Formula & Space group & System & Theory & Remark & Result \\
\hline
ScSnMoO6 & P42nm & - & PBEsol+U & - & elastic tensor component C11 259 GPa; elastic tensor component C12 178 GPa; elastic tensor component C13 152 GPa; elastic tensor component C33 379 GPa; elastic tensor component C44 95.5 GPa; elastic tensor component C66 189 GPa \\
Ca2O16Zr7 & R-3, #148 & T = 300 K & r2SCAN meta-GGA & - & frequency at 50% cumulative lattice thermal conductivity 83 cm-1; frequency at 90% cumulative lattice thermal conductivity 160 cm-1 \\
rhodium monoboride & P63/mmc, #194 & - & r2SCAN meta-GGA & - & rms atomic displacement of rhodium per Cartesian direction at 298 K 0.057 Å; rms atomic displacement of boron per Cartesian direction at 298 K 0.075 Å \\
As2STe2 & P-1, #2 & - & r²SCAN+SOC & The undoped crystal's own electrons and holes change the coefficient by 10 μV/K or more up to 10¹⁹ per cm³ at 600 K and up to 10²⁰ at 900 K, and the second set's often at heavier doping and lower temperature too. Those values, of which some even have their sign reversed, hang on the gap, and on giving electrons and holes the same relaxation time. r2SCAN usually makes a gap too narrow. HSE06 gives these bands a gap of 0.74 eV & largest principal value of the undoped σ/τ tensor at room temperature 0.0012 ×10¹⁸ per Ω m s; largest principal value of the undoped σ/τ tensor at 600 K 0.26 ×10¹⁸ per Ω m s; largest principal value of the undoped σ/τ tensor at 900 K 2.1 ×10¹⁸ per Ω m s; undoped electrical conductivity normalised by relaxation time τ (second principal axis, 300 K) 0.00048 ×10¹⁸ per Ω m s; undoped electrical conductivity normalised by relaxation time τ (second principal axis, 600 K) 0.076 ×10¹⁸ per Ω m s; undoped electrical conductivity normalised by relaxation time τ (second principal axis, 900 K) 0.46 ×10¹⁸ per Ω m s \\
Bi2CaO6Zr & R3, #146 & - & r2SCAN meta-GGA & - & Kurtz–Perry effective second-harmonic generation coefficient dKP 7.99 pm/V; max. d_SHG (all polarizations parallel) 10.6 pm/V; Miller coefficient 0.119 pm/V \\
tetragonal CuO2Sr & - & - & r2SCAN meta-GGA & - & rms thermal displacement of Sr atoms parallel to c at 298 K 0.071 Å; rms thermal displacement of Sr atoms normal to the c axis at 298 K 0.072 Å; rms thermal displacement of Cu atoms parallel to c at 298 K 0.084 Å; rms thermal displacement of Cu atoms normal to the c axis at 298 K 0.061 Å; rms thermal displacement of O atoms parallel to c at 298 K 0.098 Å; rms thermal displacement of O atoms normal to the c axis at 298 K 0.075 Å \\
strontium monofluorophosphate & P21/c, #14 & electrons & r²SCAN+SOC & - & thermoelectric power at 900 K and a carrier density of 1e+18 cm⁻³ -545 μV K⁻¹; thermoelectric power at 900 K and a carrier density of 1e+19 cm⁻³ -348 μV K⁻¹; thermoelectric power at 900 K and a carrier density of 1e+20 cm⁻³ -164 μV K⁻¹ \\
yttrium pentaphosphate & C2/c, #15 & - & r2SCAN meta-GGA & - & rms atomic displacement of yttrium per Cartesian direction at 0 K 0.036 Å; rms atomic displacement of phosphorus per Cartesian direction at 0 K 0.041 Å; rms atomic displacement of oxygen per Cartesian direction at 0 K 0.061 Å \\
MnInZrSe3 & Cmcm & - & r2SCAN meta-GGA & has imaginary modes; without LO-TO splitting & maximum zone-center phonon frequency (no LO-TO splitting) 258 cm-1 \\
As3Sn4 & R-3m, #166 & - & r2SCAN meta-GGA & - & Tc (μ* = 0.10) 1.2 K; Tc (μ* = 0.16) 0.32 K \\
MoO2Sn & P2/c, #13 & - & r²SCAN+U+rVV10 & - & mean linear thermal expansivity at 200 K 4.7 ppm/°C; mean linear thermal expansivity at room temperature 6.0 ppm/°C; mean linear thermal expansivity at 400 K 6.6 ppm/°C; mean linear thermal expansivity at 500 K 6.9 ppm/°C; mean linear thermal expansivity at 700 K 7.2 ppm/°C; mean linear thermal expansivity at 1000 K 7.3 ppm/°C \\
O6SeY2 & I41/acd, #142 & - & r2SCAN meta-GGA & - & first moment of the normalized yttrium partial phonon density of states 187 cm-1; first moment of the normalized selenium partial phonon density of states 338 cm-1; first moment of the normalized oxygen partial phonon density of states 450 cm-1 \\
La2NiSnO6 & P21/c & - & r²SCAN+U & - & mean force-constant self-term for La 183 N/m; mean force-constant self-term for Ni 176 N/m; mean force-constant self-term for Sn 449 N/m; mean force-constant self-term for O 164 N/m \\
Ag3Bi3S8Ti & R-3m, #166 & - & HSE06 hybrid DFT & - & high-frequency dielectric constant 12.9; refractive index 3.59; optical birefringence 0.900; reflectance R (hν < Eg) 0.318; electronic part of the polarisability (αel) 65.3 Å³ per formula unit \\
BiPSnSr2 & P21/m, #11 & - & r²SCAN+rVV10 & without LO-TO splitting & maximum zone-center phonon frequency (no LO-TO splitting) 297 cm-1 \\
beta-zirconium nitride bromide & - & - & r²SCAN+rVV10 & - & hull distance 0.0 meV/atom; cohesive energy (E_coh) 6.03 eV atom⁻¹; density 5.47 g/cm^3 \\